Simulation summary

The selenium self-interstitial in orthorhombic SnSe [Pnma] was studied in HSE06, where its (0/2−) charge transition level above the VBM equals 0.89 eV and its (0/2−) charge transition level below the CBM equals 0.15 eV.
Within HSE06, a carbon substitutional on aluminum next to the aluminum vacancy in alpha-Al₂O₃ [R3̄c] (remark: C_Al–v_Al(-3) may not be converged) is found to have a (2−/3−) charge transition level above the VBM of 6.19 eV and a (2−/3−) charge transition level below the CBM of 1.92 eV.
A carbon substitutional on phosphorus in chalcopyrite MgSnP₂ was studied in r2SCAN with HSE06 band edges (remark: further charges may be stable), where its (0/−) charge transition level above the VBM equals 0.34 eV and its (0/−) charge transition level below the CBM equals 1.76 eV.
A fluorine substitutional on oxygen next to a nitrogen substitutional on oxygen in wurtzite ZnO was studied in PBE0 (remark: F_O–N_O(+5) has rearranged away from the named sites; F_O–N_O(+5) may not be converged), where its (5+/+) charge transition level above the VBM equals 0.38 eV.